Computed values

compound	symmetry	method	result
TiCuKSe3	P2_1/m	r2SCAN meta-GGA	electron mass (along b) 0.48 m_e; electron mass (at 9° from the normal to the bc plane) 3.0 m_e; electron mass (at 9° from c) 7.3 m_e
MnTiSb	Pnma	r2SCAN meta-GGA	mean Bader charge (Ti) 1.15 e; mean Bader charge (Mn) 0.19 e; mean Bader charge (Sb) -1.34 e
Zn2PdBa	R-3m	r2SCAN meta-GGA	nearest neighbours (Pd–Zn) 2.59 Å; nearest neighbours (Ba–Zn) 3.31 Å
Cd3Ir2H12	P1	r2SCAN meta-GGA	electron density of states mass 1.5 m_e; effective density of conduction states at 300 K 4.5e+19 per cm³; distance to the next conduction band 0.63 eV; hole mass 0.71 m_e; hole density of states mass 1.1 m_e; effective density of valence states at 300 K 2.7e+19 per cm³
BaGeS3	P2_1/c	r2SCAN+rVV10	gap slope with pressure -52.6 meV/GPa; calculated gap slope with log volume 1.41 eV; calculated least direct gap slope with log volume 1.20 eV; hydrostatic bulk modulus 26.8 GPa
AmRbFr2Cl6	Fm-3m	r2SCAN+rVV10	band centre from the valence band top (filled shells, Cl 3p) -2.60 eV
SnNiCoHf	F-43m	r2SCAN meta-GGA	permittivity at 633 nm (ε1) 5.6; permittivity at 633 nm (ε2) 12
Ru2CrGa	P4/mmm	r2SCAN meta-GGA	volume 13 Å³ per atom
Bi5La4Ca	Immm	r2SCAN+rVV10	states at the Fermi level per eV per atom of its element (Ca 3d) 0.19; states at the Fermi level per eV per atom of its element (La 5d) 0.19; states at the Fermi level per eV per atom of its element (La 4f) 0.094; states at the Fermi level per eV per atom of its element (Bi 6s) 0.002; states at the Fermi level per eV per atom of its element (Bi 6p) 0.61
In4PdCa5	P4/mmm	r2SCAN meta-GGA	bulk modulus 42 GPa
Ti2CaO4	Pnma	r2SCAN+U	mean Bader charge (Ca) 1.55 e; mean Bader charge (Ti) 2.03 e; mean Bader charge (O) -1.40 e
Pu3GeC	P6_3/mmc	r2SCAN meta-GGA	states at Fermi level with spin-orbit coupling 1.14 per eV per atom
Na2CsTe2	P2_1/m	r2SCAN+rVV10	states at the Fermi level per eV per atom of its element (Te 5s) 0.011; states at the Fermi level per eV per atom of its element (Te 5p) 0.12
InCo3Y3	Cmcm	r2SCAN meta-GGA	net moment 0.0 μB per atom
ZnNi2V	Fm-3m	r2SCAN meta-GGA	nearest neighbours (Ni–Zn) 2.48 Å; nearest neighbours (V–Ni) 2.48 Å
C4H12N4O7Zn	P-1	r2SCAN+rVV10	mean Bader charge (Zn) 1.31 e; mean Bader charge (C) 0.40 e; mean Bader charge (O) -0.66 e; mean Bader charge (N) -0.13 e; mean Bader charge (H) 0.18 e